Simulation summary

Q: What does DFT (LDA) give for MoSSe in P-6m2 (P-6m2 site ordering, fraction of unlike pairs = 30%) (remark: doubtful: it includes the strain energy of another functional's geometry)?
A: The total energy with respect to the P-6m2 configuration with 35% unlike-atom pairs is 1.631 meV atom⁻¹.